* La5CuTi3O15 (P3c1), bands: r2scan: r2SCAN frontier d-band width W 0.15 eV, largest hopping integral in the frontier d bands 0.023 eV, variation in orbital energy among the frontier d orbitals 0.00 eV